DFT results

## orthorhombic Co-Pt-Cu compound CoPt2Cu4 (Immm)
PBEsol results
softest optical mode frequency at q = 0 (negative if unstable): 50.63 1/cm

## hexagonal scandium silicide Sc5Si3 (P63/mcm)
HISS results
density of states within about 0.4 eV of the Fermi energy: 0.420 states/eV per atom

## monoclinic F2K2O5P2 (C2/c), neutral vacant potassium site (Va_K), supercell of 44 atoms
r²SCAN results
average displacement of first-nearest-neighbor atoms away from the defect site: 0.121 Å
maximum host-atom displacement: 0.302 Å

## rhombohedral Au-Sn compound Au5Sn (R32), zirconium substituting for tin (Zr_Sn), 1-in-4 replacement
TM results
remark: doubtful: the cell isn't fully relaxed
density of states within about 0.4 eV of the Fermi energy: 0.329 states/eV per atom

## In2GaAs3 (R3), Fe substituting for Ga (site 1 of 2), 1 in 4
PBEsol results
remark: doubtful: the moment doesn't fit the electron count, so bands are partly filled on this k-mesh
total magnetic moment per cell: 4.481 μ_B
largest single-site spin moment (m_max): 3.166 μ_B

## tetragonal Hf-Ti-Cu compound HfTiCu(110) (P4/nmm), 8.6 Å thin film
r²SCAN results
work function φ: 4.00 eV

## tetragonal Ga2PSb(110) (I-42d), 4.1 Å thin film
HSE06 results
calculated energy gap: 2.09 eV

## monoclinic C2N2Ti3V (Cm)
TM results
density of states within about 0.4 eV of the Fermi energy: 0.411 states/eV per atom

## Zn4S2SeTe (P3m1), neutral Se interstitial, 32-atom cell
PBEsol results
calculated widest gap in the density of states around EF: 0.544 eV
calculated energy separation between the highest filled and lowest empty states: 0.544 eV

## Al6AsSb5 (C2)
mBEEF results
directional harmonic mean hole mass ⟨1/mh*⟩⁻¹: 0.221 mₑ

## Pt2SSe3, neutral platinum-on-selenium antisite (Pt_Se) (site 1 of 2) in a sheet, 24 atoms per supercell, pure elements as reference
PET-OMat-S (machine-learned potential) results
E_f: 2.14 eV

## orthorhombic BaO3Ti, indium substituting for titanium (In_Ti), 1-in-8 replacement
HSE06 results
remark: doubtful
total magnetic moment per cell: 1 μ_B

## monoclinic Ag4GeHg2S8Si (Pm)
HSE12s results
remark: doubtful: it includes the strain energy of another functional's geometry
mixing enthalpy with respect to Pmn21 Ag2HgSiS4 and Pmn21 Ag2HgGeS4: 0.364 meV/atom

## tetragonal Pt-Al compound Pt3Al (I4/mcm), palladium substituting for platinum (Pd_Pt) (site 1 of 2), 1-in-24 replacement
PBEsol results
density of states within about 0.4 eV of the Fermi energy: 0.524 states/eV per atom

## tetragonal Cd6S5Se (P-4m2)
M06-2X results
calculated widest gap in the density of states around EF: 4.147 eV
calculated energy separation between the highest filled and lowest empty states: 4.147 eV

## monoclinic strontium aluminum bismuth oxide Sr2AlBiO6 (P21/c), germanium substituting for aluminum (Ge_Al), 1-in-4 replacement
r²SCAN results
lattice parameter along the a axis: 5.667 Å
b: 5.641 Å
c-axis lattice parameter: 9.770 Å
mean dopant–neighbour distance over the 6 closest atoms: 1.910 Å
volume change per atom: 1.651 %